{"formula": "S* on clean TiN(100)", "case": "θ = 0.86 nm⁻²", "xc": "vdW-DF2", "remark": "a bond of the surface opens", "shortest bond from adsorbate S to surface Ti [Å]": 2.16}
{"formula": "thiophene adsorbed on bare C54-TiSi2(001)", "case": "molecular adsorption, coverage 0.64 nm⁻²", "xc": "rev-vdW-DF2", "remark": "the thin slab distorts; the surface is metastable, as it has a lower form", "shortest bond from adsorbate S to surface Ti [Å]": 2.66}
{"formula": "EtSH/Ti(0001) (clean surface)", "case": "molecular adsorption, coverage 0.84 nm⁻²", "xc": "rev-vdW-DF2", "remark": "the program warned about an electronic state; at best metastable, as a reacted form is lower in r2SCAN+rVV10", "shortest bond from adsorbate S to surface Ti [Å]": 2.46}